Simulation summary

B3PW91 gives UO₂Br (Cmcm, No. 63) (+0.8% [100] uniaxial strain) a maximum spin magnetic moment on a single atom of 1.072 Bohr magnetons.
WC predicts that perovskite potassium trifluoronickelate ((001) plane strained biaxially by +0.75%) has a maximum spin magnetic moment on a single atom of 1.552 Bohr magnetons. In experiments on unstrained KNiF3 (cubic, Pm-3m), the ordered moment is 2.2 μB (for Ni, 4.2 K).
HSE predicts that MgNdPO (R3̄m, No. 166) ((112̄0) plane strained biaxially by +0.8%) has a maximum spin magnetic moment on a single atom of 2.823 Bohr magnetons.
HSE gives MnCuIn₂S₄ (Pmm2, No. 25) a maximum spin magnetic moment on a single atom of 4.323 Bohr magnetons.